Task: estimate the TASK result for Zn3MgSe3Te (P3m1).
Answer: hole mass (harmonic mean over directions) 0.374 m_e

Task: estimate the r²SCAN+D3(BJ) result for Si2Se3S (P21).
Answer: hole mass (harmonic mean over directions) 1.292 m_e, highest zone-centre vibration of the computed cell 525.9 cm⁻¹ and energy of mixing from SiS2 and SiSe2 in the P21/c structure 3.006 meV/atom

Q: What does MS2 give for cadmium aluminum oxide (P-42m) (remark: doubtful)?
A: The hole mass (harmonic mean over directions) is 4.365 m_e.

Q: What does PBEsol give for MgCdSSe (P3m1) (at 1.5 GPa)?
A: The hole mass (harmonic mean over directions) is 0.505 m_e.

Q: What does PBEsol give for Ga2Fr2As2O (C2/m)?
A: The hole mass (harmonic mean over directions) is 1.619 m_e, the shear modulus (Hill average) is 19.71 GPa, the Young's modulus (Hill average) is 48.38 GPa, the Poisson's ratio (Hill average) is 0.227 and the longitudinal speed of sound in a polycrystal is 2.894 km/s.

Q: What does r²SCAN+D3(BJ) give for Zr2PtS6 (P-3m1)?
A: The hole mass (harmonic mean over directions) is 1.078 m_e.

Task: estimate the PBEsol result for Al3InAsSb3 (Cm).
Answer: hole mass (harmonic mean over directions) 0.133 m_e, shear modulus (Hill average) 28.24 GPa, Young's modulus (Hill average) 72.12 GPa, Poisson's ratio (Hill average) 0.277 and Vickers hardness (empirical estimate) 4.264 GPa

Q: What does PBEsol+U give for BiAuO2 (C2/m)?
A: The hole mass (harmonic mean over directions) is 1.488 m_e.

Q: What does MGGAC give for Ag2MgGeS4 (P-42m)?
A: The hole mass (harmonic mean over directions) is 1.526 m_e.

Task: estimate the r2SCAN result for MgCd3Se2Te2 (P3m1).
Answer: hole mass (harmonic mean over directions) 0.341 m_e

Task: estimate the r²SCAN+D3(BJ) result for Ga2AgLiTe4 (I-42m).
Answer: hole mass (harmonic mean over directions) 0.291 m_e

Q: What does PBEsol give for ZnHg3MgS5 (R3m)?
A: The hole mass (harmonic mean over directions) is 0.160 m_e.

Q: What does mBEEF give for GaInAg2O4 (R-3m) (1 + 1 superlattice) (remark: doubtful)?
A: The hole mass (harmonic mean over directions) is 0.890 m_e.

Q: What does TASK give for BiNa2AgBr6 (R3)?
A: The hole mass (harmonic mean over directions) is 0.922 m_e.

Task: estimate the HISS result for Ba4AsBiO (I4mm).
Answer: hole mass (harmonic mean over directions) 0.314 m_e, shear modulus (Hill average) 20.83 GPa, Young's modulus (Hill average) 52.53 GPa, elastic constant C11 65.98 GPa, elastic constant C12 25.85 GPa and elastic constant C13 20.72 GPa

Task: estimate the MS0 result for SrTaNO2 (P4mm) (remark: doubtful).
Answer: hole mass (harmonic mean over directions) 0.580 m_e

Q: What does MVS give for CdLiCsO2 (P3m1)?
A: The hole mass (harmonic mean over directions) is 1.379 m_e.

Task: estimate the HSE12s result for BaTaN3 (Cmcm).
Answer: hole mass (harmonic mean over directions) 0.745 m_e and highest zone-centre vibration of the computed cell 1219 cm⁻¹

Task: estimate the LDA result for Ag2Cs2SeTe (P4mm).
Answer: hole mass (harmonic mean over directions) 0.480 m_e

Task: estimate the r2SCAN result for HgBaRbSb (F-43m).
Answer: hole mass (harmonic mean over directions) 0.414 m_e

Q: What does vdW-DF-C09 give for Mg2CaH6 (P4/mmm)?
A: The hole mass (harmonic mean over directions) is 0.563 m_e.

Q: What does LAK give for Bi3SbP4S4 (P1)?
A: The hole mass (harmonic mean over directions) is 0.408 m_e.

Task: estimate the TASK result for Sr2H4SeS3 (Cm) (remark: doubtful).
Answer: hole mass (harmonic mean over directions) 1.133 m_e

Task: estimate the TM result for PdKCsI2Cl2 (P2/m).
Answer: hole mass (harmonic mean over directions) 1.363 m_e